DFT results

compound	space group	case	method	remark	result	measured
intermetallic Ti$_3$In	Fm$\bar{3}$m	(110) facet, 9.3 Å film	v2-sregTM	doubtful: the cells may differ in a second way, such as a distortion that only some of them made, so their differences needn't come from the stated change	net magnetization 0.14 μB/atom	-
chalcopyrite copper indium disulfide	-	chromium atom occupying an indium lattice site, 1 in 8	r2SCAN	-	total spin magnetic moment of the cell 3 Bohr magnetons; highest spin magnetic moment among all atomic sites 3.177 Bohr magnetons	-
intermetallic La$_2$Zn$_2$Al$_3$	P2$_1$/m	neutral vacant aluminum site (9-fold site), 28-atom cell	r2SCAN	-	avg. 1NN radial relaxation around the defect (+ outward, − inward) 0.074 Å; largest atomic shift in the host crystal 0.401 Å	-
Cd$_6$Se$_5$Te	Pmm2	neutral fluorine interstitial defect, 24-atom cell, from the pure elements	r²SCAN+SOC	-	E$_{form}$ -2.12 eV	-
tantalum titanium carbide TaTi$_4$C$_5$	I4/m	-	PET-OMat-S (machine-learned potential)	-	bulk modulus B$_0$ 263 GPa	-
Ga$_2$S$_2$Te	I4$_1$md	tantalum atom occupying a gallium lattice site, 1 in 16	r²SCAN+D3(BJ)	doubtful: it includes the strain energy of another functional's geometry	energy of substitution 1.90 eV	-
α-SnO	P4/nmm	sheet, 2 layers	LDA	-	CBM depth below vacuum 3.95 eV	SnO (P4/nmm): electron affinity 3.8 eV (printed film about 4 nm thick, UPS)
Sc4C2SbP	P-6m2	Bi substituting for Sb, 1 in 4	r²SCAN+SOC	-	density of states N(E) averaged over approximately E$_F$ ± 0.4 eV 0.216 states/eV per atom	-
Rb2SrCdAs2	P-4m2	In substituting for Cd, 1 in 4	r2SCAN	-	a 4.996 Å; lattice constant c 8.227 Å; average nearest-neighbor distance at the 4-coordinate dopant site 2.992 Å; relative variation of the volume per atom 1.657 %	-
YbHg	Pm-3m	-	r2SCAN	doubtful	density of states N(E) averaged over approximately E$_F$ ± 0.2 eV 2.023 states/eV per atom; average v$_F$ 2.002 10⁵ m/s	-
Sc$_4$CP$_2$	Pbam	(010) facet, 10.3 Å film	HSE06	doubtful: it includes the strain energy of another functional's geometry	surface energy γ 1.68 J m⁻²	-
BaNiSnGe2	I4mm	Pt substituting for Ni, 1 in 5	BEEF-vdW	-	energy of substitution -0.96 eV	-
mitrofanovite Pt$_3$Te$_4$	R$\bar{3}$m	cadmium atom occupying a platinum lattice site (next to 3 Pt and 3 Te), 1 in 12	PBEsol	-	energy of substitution 1.07 eV	-
MnNi2S6	C2/m	sheet, 2 layers	rVV10	-	IP 5.88 eV	-
zinc telluride (ZnTe)	F$\bar{4}$3m	silicon atom occupying a tellurium lattice site, 1 in 16	DD-RSH-CAM	doubtful	total spin magnetic moment of the cell 0.250 Bohr magnetons; highest spin magnetic moment among all atomic sites 0.040 Bohr magnetons	-
Cd3Hg4STe6	P1	In substituting for Hg (site 2 of 4), 1 in 8	SevenNet-l3i5+D3(BJ) (machine-learned potential)	-	energy of substitution -0.41 eV	-